Computed values

## wurtzite AlN, Hf–Hf complex (HfAl–HfAl), charge -1, spin 1/2, about Cs symmetry, nucleus: Al with 4 N at 1.85 to 1.91 Å, 3.34 Å from the atom with the most spin, mean of 2 alike
DD-PBE0 on HSE06 geometries results
remark: the isotropic part lacks core polarization
isotropic ²⁷Al hyperfine coupling a: 4.32 MHz
axial ²⁷Al hyperfine coupling b (A∥ = a + 2b): 0.29 MHz

## VAl3 (space group I4/mmm), D022 structure, in tension along [100], other stresses relaxed
RPBE results
remark: not checked against measurements; in r2SCAN an instability sets in before the peak
engineering tensile strain at the peak stress: 13.8 %

## H-capped Si(111) (every first-layer Si bearing a single H), ordered monolayer of the alkene C13H27N (Si-H* + R-CH=CH2 → Si-CH2CH2R*, R = 11-aminoundecyl), 3.91 molecules/nm², 2 per cell
optB88-vdW on rev-vdW-DF2 geometries results
remark: not checked against measurements
reaction energy per molecule (from the uncoated surface and the gas, negative if favourable): -2.83 eV

## hafnon (HfO4Si), Mn on the Hf site (MnHf), N↑ − N↓ equivalent to 5 μB at q = +2 and 4 μB at q = +1
HSE06 results
remark: the spin is unsure; one vibration describes it poorly; from an extrapolated curve; such values missed their lab check
Huang Rhys factor (charge +2, from the geometry of charge +1): 42

## amorphous InGaZnO4 (cooled at 3 K/ps), O atom (neighbours Ga at 1.93 Å (which has 4 O), Zn at 1.93 Å (4 O), In at 2.10 Å (5 O), Zn at 2.34 Å (5 O); H at 2.04 Å; 1.78 Å from the defect) at an O vacancy with one H 3.7 Å away (charge -1; as H on metal; the missing O was bonded to 1 In, 1 Ga and 2 Zn; the metals nearest to the vacant site are Ga at 1.2 Å, Ga at 1.7 Å, Ga at 2.8 Å, Zn at 3.0 Å and In at 3.3 Å)
HSE06 ΔSCF on r²SCAN geometries results
remark: not checked against measurements; a learned potential made the glass; it may ionize in a larger cell; metals trap two of the electrons, and in HSE06 such forms are almost never as stable as charge +1; without the cell's charged background, about 0.2 eV higher per unit of positive charge
core-level O 1s binding-energy shift (relative to its element's mean in the defect-free film): -0.75 eV

## gas-phase dissociative ionization e⁻ + NiMe2(cod) → NiMe2 + cod⁺ + 2 e⁻, cod: 1,5-cyclooctadiene
PBE0-D3(BJ)//ωB97X-D3(BJ) results
remark: not checked against measurements; a ground state's spin is unsure
thermochemical threshold energy at 0 K: 9.77 eV

## amorphous Ga-Zn oxide (Ga:Zn = 1:5), Zn atom (bonded to 4 O; 3.61 Å from the defect) at an O vacancy (charge +2; the missing O was bonded to 1 Ga and 2 Zn; nearest metals Zn at 2.2 Å, Zn at 2.3 Å, Ga at 2.7 Å, Ga at 3.1 Å and Zn at 3.3 Å)
r²SCAN results
remark: not checked against measurements; a learned potential made the glass; includes a lasting rearrangement of the glass; without the cell's charged background, about 0.2 eV higher per unit of positive charge; with the core hole its sign may differ
initial-state Zn 1s binding-energy shift (relative to its element's mean in the defect-free film): -0.09 eV
initial-state Zn 1s binding-energy shift (relative to the same atom without the defect): -0.24 eV

## Ta(CH3)3Cl2 + CH3C(O)OH → Ta(CH3C(O)O)(CH3)3Cl + HCl (protonolysis, gas phase)
r²SCAN-D4//ωB97X-D3(BJ) results
remark: the same calculation in ωB97M-V missed its lab check on activation energies; the saddle lies below the separated products
activation enthalpy at 298 K (from separated reactants, singlet path): -14.3 kJ/mol

## Cl adsorbed on clean diamond C(100)-2×1 with unbuckled dimers, 4.0 atoms/nm², reaction Cl(g) → Cl(surface), simulation cell with a 1.01 nm² cross-section parallel to the surface
RPBE//r²SCAN+rVV10 results
remark: r2SCAN+rVV10 missed its lab check on metals; r2SCAN+rVV10's magnetism here may be an artefact
mean reaction energy (from zero up to this coverage): -2.98 eV

## Al (space group Fm-3m), adsorbed atomic N on the (111) surface, unreconstructed, with the B step (close-packed, with a triangular microfacet), on the vicinal (332) surface with terraces 13.1 Å wide, one N per 8.5 Å of step, with N at the step, in an fcc hollow, bonded to 2 Al of the step's edge and 1 Al of the terrace
PBEsol results
remark: not checked against measurements
energy relative to its best terrace site: -0.08 eV

## Hf at the Σ5 (210)[001] symmetric tilt grain boundary in fcc Cu, substituting for Cu 2.6 Å from the boundary plane, one solute atom per 0.86 nm²
r²SCAN results
remark: this method missed its lab check
segregation energy from a substitutional site in bulk Cu (negative if bound): -0.26 eV

## Ru (space group P63/mmc), ordered substitutional alloy with Ni occupying 1/16 of the Ru sites, Ru15Ni (P-6m2), uncharged cell, stretched in the [0001] direction with all other strains free to relax
r²SCAN results
remark: run without spin, though a magnetic state lies lower at the highest stress
distance between the Ru-Ru neighbours that the load stretches most (at 10% tensile strain): 2.882 Å
distance between the Ru-Ru neighbours that the load stretches most (at 10.8% tensile strain): 2.932 Å
distance between the Ru-Ru neighbours that the load stretches most (at 12.5% tensile strain): 3.019 Å
distance between the Ru-Ru neighbours that the load stretches most (at 15% tensile strain): 3.112 Å

## HfO4Zr (space group Pc), Y–vacancy complex (YHf–VO), polar orthorhombic phase, Hf and Zr in alternate (001) planes, charge 0, spin 1/2, on the O site with 2 Hf and 1 Zr at a mean 2.11 Å, about C1 symmetry, nucleus: Y with 7 O at 2.21 to 3.02 Å, part of the defect, 3.8 Å from the atom with the most spin
HSE06 results
remark: the isotropic part lacks core polarization
isotropic ⁸⁹Y hyperfine coupling a: -67.4 MHz
axial ⁸⁹Y hyperfine coupling b (A∥ = a + 2b): -5.89 MHz

## α-Al2O3, C–Zr complex (CO–ZrAl), charge -1, atom: Al with 1 C at 1.86 Å and 5 O at 1.88 to 2.06 Å, 1.9 Å from the defect
HSE06 ΔSCF on r²SCAN geometries results
remark: such values missed their lab check, which had only other elements
core-level Al 2p binding-energy shift (relative to the perfect crystal): -1.61 eV

## bare Pt(111), O atom (in C5MoO5; bonded to C; O-C 1.13 Å) of reacted Mo(CO)6 (split into C5MoO5 (on Pt) and CO (on Pt)), coverage 0.94 per nm²
r²SCAN ΔSCF on r²SCAN+rVV10 geometries results
remark: not checked against measurements; other products may be lower
initial-state part of the O 1s shift (relative to O bonded to C in gaseous hexacarbonylmolybdenum, after adding the adsorbate-free surface's work function): 0.96 eV

## anatase TiO2 (space group I41/amd), Al on Ti's site, net spin 2 μB at charge +1 and 1 μB at charge 0
r²SCAN + one-dimensional multiphonon theory with HSE06 coupling results
remark: the same atoms are lower as another defect; one charge would lose its carrier to a band; the host also self-traps holes; from an extrapolated curve; such values missed their lab check badly, and real capture can be far faster
direct multiphonon capture cross-section at 300 K (hole capture at charge 0): 1e-17 cm²